Simulation summary

Task: estimate the r2SCAN+rVV10 shifted to the HSE06 gap result for C3H3F3NNaO3S (space group Pnma).
Answer: refractive index at long wavelengths 1.49, electronic permittivity 2.23, refractive index at 589 nm 1.50, birefringence at long wavelengths 0.044, birefringence at 589 nm 0.047 and Abbe number 73

Q: What does r2SCAN+rVV10 give for Ag3BrCl2 (space group Cc)?
A: The electron mass (along [101]) is 0.26 m_e and the electron mass (across that direction) is 0.30 m_e.

Task: estimate the r2SCAN+U result for CsBaCr3F12 (space group C2/c).
Answer: nearest neighbours (Cr–F) 1.86 Å, nearest neighbours (Ba–F) 2.62 Å and nearest neighbours (Cs–F) 3.20 Å

Task: estimate the r2SCAN+rVV10 shifted to the HSE06 gap result for Sr2ZnSe3 (space group Pnma).
Answer: refractive index at 589 nm (along a) 2.49, refractive index at 589 nm (along b) 2.50 and refractive index at 589 nm (along c) 2.49

Task: estimate the r2SCAN result for Rb2MnH5 (space group P4/mmm).
Answer: electron density of states mass 2.2 m_e, effective density of conduction states at 300 K 8.1e+19 per cm³, distance to the next conduction band of its spin 0.74 eV, hole mass 1.0 m_e, hole density of states mass 2.8 m_e and effective density of valence states at 300 K 1.2e+20 per cm³

Task: estimate the r2SCAN+rVV10 result for BaNiO3-type barium titanium selenide.
Answer: interband ε2 (0.5 eV) 15, interband ε2 (0.75 eV) 4.6, interband ε2 (1 eV) 3.2, interband ε2 (1.25 eV) 6.0, interband ε2 (1.5 eV) 8.7 and interband ε2 (2 eV) 7.3

Task: estimate the r2SCAN result for YMg2Ge2 (space group I4/mmm).
Answer: bulk modulus 68 GPa

Q: What does r2SCAN give for MnIn2AlS6 (space group C2/c)?
A: The bulk modulus is 70 GPa.

Task: estimate the r2SCAN+rVV10 result for RbNaB2Cl8 (space group R-3m).
Answer: nearest neighbours (B–Cl) 1.83 Å, nearest neighbours (Na–Cl) 2.92 Å and nearest neighbours (Rb–Cl) 3.59 Å

Task: estimate the r2SCAN+rVV10 result for KC2O4N5·2H2O (space group P1).
Answer: gap slope with pressure -78.4 meV/GPa, theoretical gap slope with log volume 1.23 eV, theoretical least direct gap slope with log volume 1.25 eV and hydrostatic bulk modulus 15.7 GPa

Q: What does r2SCAN give for MgTaF6 (space group C2/m)?
A: The formation energy is -3.48 eV per atom.

Q: What does r2SCAN give for Mn5Co24 (space group I-43m) (remark: metallic, and in good metals electrons carry most of the heat)?
A: The bulk over shear modulus is 2.78, the longitudinal sound speed is 5.78 km/s, the transverse sound speed is 2.85 km/s, the mean sound speed is 3.20 km/s, the Debye temperature is 424 K and the minimum lattice thermal conductivity is 1.3 W/(m K).

Task: estimate the r2SCAN result for CaYCu2Ga4 (space group Amm2).
Answer: plasma frequency 3.73 eV, rms Fermi velocity 6.20 ×10⁵ m/s, resistivity times mean free path 23.4 ×10⁻¹⁶ Ω m², lowest plasma frequency 3.58 eV, highest plasma frequency 3.89 eV and resistivity times mean free path along best axis 20.5 ×10⁻¹⁶ Ω m²

Q: What does r2SCAN give for CaPtP (space group I41md)?
A: The resistivity times mean free path along worst axis is 25.4 ×10⁻¹⁶ Ω m².

Task: estimate the r2SCAN+rVV10 result for CsBi3Se5 (space group Pnma).
Answer: nearest neighbours (Bi–Se) 2.78 Å and nearest neighbours (Cs–Se) 3.59 Å

Task: estimate the r2SCAN+rVV10 result for CuPuCl6 (space group C2/m).
Answer: formation energy -1.60 eV per atom

Task: estimate the r2SCAN result for Mg2Ag2Al (space group C2/c).
Answer: mean Bader basin volume (Mg) 6.5 Å³, mean Bader basin volume (Ag) 27.4 Å³ and mean Bader basin volume (Al) 22.2 Å³

Q: What does r2SCAN give for LaY3Co (space group Pm-3m)?
A: The interband ε2 (3 eV) is 12 and the interband ε2 (5 eV) is 3.3.

Q: What does r2SCAN give for Mg3RuGa2 (space group Immm)?
A: The bulk modulus is 77 GPa.

Task: estimate the r2SCAN result for NbFe2B2 (space group I4/mmm) (remark: metallic, and in good metals electrons carry most of the heat).
Answer: bulk over shear modulus 1.61, longitudinal sound speed 7.70 km/s, transverse sound speed 4.49 km/s, mean sound speed 4.98 km/s, Debye temperature 687 K and minimum lattice thermal conductivity 2.0 W/(m K)

Task: estimate the r2SCAN + SOC result for caesium oxalate (Cs2C2O4) (space group P21/c).
Answer: r2SCAN gap with the coupling 4.68 eV

Q: What does r2SCAN give for Ba2GaSn2 (space group C2/m)?
A: The plasma frequency is 1.53 eV, the rms Fermi velocity is 3.03 ×10⁵ m/s, the resistivity times mean free path is 69.4 ×10⁻¹⁶ Ω m², the lowest plasma frequency is 1.15 eV, the highest plasma frequency is 1.94 eV and the resistivity times mean free path along best axis is 48.2 ×10⁻¹⁶ Ω m².

Q: What does r2SCAN give for dititanium nitride (Ti2N) (space group P-31m)?
A: The nearest neighbours (Ti–N) is 2.08 Å.

Q: What does r2SCAN give for Mg3Au2Ga (space group Immm)?
A: The electrons per atom (filled shells, Au 5d) is 9.8, the band centre from the Fermi level (filled shells, Au 5d) is -5.24 eV, the electrons per atom (filled shells, Ga 4s) is 1.6, the band centre from the Fermi level (filled shells, Ga 4s) is -6.44 eV, the electrons per atom (filled shells, Ga 4p) is 3.1 and the band centre from the Fermi level (filled shells, Ga 4p) is -3.33 eV.